DFT results

Task: estimate the r2SCAN result for 3R-CuYO2.
Answer: calculated VBM–CBM gap 2.92 eV
In the lab, CuYO2 (phase not stated) shows an optical gap of 3.5 eV.